Simulation summary

Calculations on the reaction C4H10O3P* + H2 → BuPO3H2 + H* at a full inhibitor layer of butylphosphonic acid (bound by BuPO3H2 → PC4H10O3* + ½ H2; 5.6 per nm²) on bare TiN(100) (1.78 nm² cell, gas at 10 Pa) with transition-state theory on r2SCAN+rVV10 (remark: this method missed its lab check on layers' densities and losses; a higher saddle may lie on the way) yield a base-10 logarithm of the per-site net rate in s⁻¹ at 150 °C, assuming no competing reactions of -36.7, a base-10 logarithm of the per-site net rate in s⁻¹ at 250 °C, assuming no competing reactions of -27.5, a base-10 logarithm of the per-site net rate in s⁻¹ at 350 °C, assuming no competing reactions of -21.2 and a base-10 logarithm of the per-site net rate in s⁻¹ at 450 °C, assuming no competing reactions of -16.9.
Calculations on the reaction MoF6 → MoF6* (between the inhibitors) at a full inhibitor layer of trimethoxy(propyl)silane (bound by Si(nPr)(OMe)3 → SiC5H13O2* + CH2O* + ½ H2; 2.0 per nm²) on clean (110) surface of molybdenum (1.54 nm² cell, gas at 10 Pa) with transition-state theory on r2SCAN+rVV10 (remark: not checked against measurements; from a constrained structure, not a true saddle; the top may be a constrained point on the way into the layer; with estimated vibrations) yield a log10 of the reactive sticking coefficient at 400 °C of 0.0.
With transition-state theory on HSE06-D3(BJ)//r2SCAN+rVV10, we obtain for (1,3-cyclohexadiene)(methylcyclopentadienyl)iridium adsorbed on methylated amorphous SiO2 (a model of SiOCH), with 2.8 Si-CH3 and 1.4 OH per nm² (1.45 nm² cell) (remark: not checked against measurements; one patch of a glass that a learned potential made; the slab may have a lower form) an Arrhenius activation energy of molecular desorption at 250 °C of 0.79 eV, a log10[k_des,mol (s⁻¹)] at 150 °C of 8.3, a log10[k_des,mol (s⁻¹)] at 250 °C of 10.1, a log10[k_des,mol (s⁻¹)] at 350 °C of 11.3 and a log10[k_des,mol (s⁻¹)] at 450 °C of 12.2.
With transition-state theory on rev-vdW-DF2//r2SCAN+rVV10, we obtain for TiI4 adsorbed on a full inhibitor layer of butanethiol (bound by BuSH → C4H9S* + ½ H2; 5.7 per nm²) on clean (0001) surface of ruthenium (1.57 nm² cell) (remark: not checked against measurements; with estimated vibrations) a log10[k_des,mol (s⁻¹)] at 250 °C of 12.1.
Calculations on the reaction MoF6 → MoF5* + F* at a full inhibitor layer of butanethiol (bound by BuSH → C4H9S* + ½ H2; 6.1 per nm²), less one molecule per cell, on clean (110) surface of tungsten (1.48 nm² cell) with r2SCAN+rVV10 (remark: an unconfirmed saddle; the inhibitors move aside, over an unknown barrier; the reference layer relaxed to a lower form) yield a transition-state Bader charge of the reacting W atom of 0.02 e, a transition-state Bader charge of the reacting Mo atom of 1.90 e and a transition-state Bader charge of the reacting F atom of -0.75 e.
Calculations on the reaction Ru(tmm)(CO)3 → Ru(tmm)(CO)2* + CO* (Ru(tmm)(CO)3 = tricarbonyl(trimethylenemethane)ruthenium) on bare Cu(100) (1.01 nm² cell) with RPBE//r2SCAN+rVV10 (remark: r2SCAN+rVV10 missed its lab check on barriers; a higher saddle may lie on the way; the adsorbed molecule has a nearly broken bond) yield an activation energy from the adsorbed state of 0.77 eV.
Calculations on H2 adsorbed on amorphous WO3 with 4.1 OH per nm² (a model of tungsten's native oxide), carrying the product of O-H* + Ru(cymene)(chd) → O-Ru(chd)(cymene·H)* (1.46 nm² cell) with rev-vdW-DF2//r2SCAN+rVV10 (remark: not checked against measurements; one patch of a glass that a learned potential made) yield a molecular adsorption energy (negative if bound) of -0.07 eV.
With transition-state theory on HSE06-D3(BJ)//r2SCAN+rVV10, we obtain for MoO2Cl2 adsorbed on a full inhibitor layer of butanethiol (bound by BuSH + F* → C4H9S* + HF; 4.2 per nm²), less one molecule per cell, on amorphous HfO2 surface with 6.7 F atoms per nm² (1.19 nm² cell) (remark: not checked against measurements; one patch of a glass that a learned potential made; the slab has a lower form; with estimated vibrations) an Arrhenius activation energy of molecular desorption at 400 °C of 1.03 eV, a log10[k_des,mol (s⁻¹)] at 250 °C of 8.0, a log10[k_des,mol (s⁻¹)] at 400 °C of 10.2 and a log10[k_des,mol (s⁻¹)] at 550 °C of 11.6.
With r2SCAN+rVV10, we obtain for the reaction Si-H* + RuO4 → Si-(RuO4·H)* on Si(110), with one H on each top Si atom (1.25 nm² cell) (remark: this method missed its lab check on barriers; a lower path may exist) a transition-state energy relative to the separated reactants of -0.18 eV.
Calculations on the reaction SiCl4 → SiCl3* + Cl* (with one of the surface's OH pulled off it and onto the Si in the product's settled form, so that the unit has no bond to the surface) on amorphous Al2O3 surface with an OH density of 7.2 nm⁻² (1.11 nm² cell) with rev-vdW-DF2//r2SCAN+rVV10 (remark: not checked against measurements; a product has no bond to the surface, and might desorb; one patch of a glass that a learned potential made; other bonds change too; the slab has a lower form) yield an energy change from isolated reactants to adsorbed products, surface annealed of -0.89 eV.
With optB88-vdW//r2SCAN+rVV10, we obtain for the reaction Mo(NMe2)3* + H2 → MoH(NMe2)2* + HNMe2 on amorphous MoO3 with 4.1 OH per nm² (a model of molybdenum's native oxide), carrying the product of O-H* + Mo(NMe2)4 → O-Mo(NMe2)3* + HNMe2 (1.46 nm² cell) (remark: not checked against measurements; a spin crossing wasn't calculated; includes a rearrangement of the surface; its electronic state is in doubt; one patch of a glass that a learned potential made; the precursor's own reaction is doubtful) an activation energy from the adsorbed state of 1.05 eV.
Calculations on the reaction O-[C3H9Si]* + Hf(NMe2)4 → O-Hf(NMe2)3* + [C3H9Si]NMe2 (Hf(NMe2)4 = tetrakis(dimethylamido)hafnium) at a full inhibitor layer of (dimethylamino)trimethylsilane (bound by SiMe3(NMe2) + H* → SiC3H9* + C2H7N; 2.8 per nm²) on (0001)-oriented wurtzite ZnO with a hydroxyl-terminated surface carrying 5.6 bridged OH groups/nm² (1.44 nm² cell, gas at 10 Pa) with transition-state theory on r2SCAN+rVV10 (remark: not checked against measurements; a higher saddle may lie on the way; from a constrained structure, not a true saddle; the polar slab has an unscreened field; the separated products may be too high; with estimated vibrations) yield a base-10 logarithm of the per-site net rate in s⁻¹ at 150 °C, assuming no competing reactions of -36.3, a base-10 logarithm of the per-site net rate in s⁻¹ at 250 °C, assuming no competing reactions of -30.8 and a base-10 logarithm of the per-site net rate in s⁻¹ at 350 °C, assuming no competing reactions of -27.1.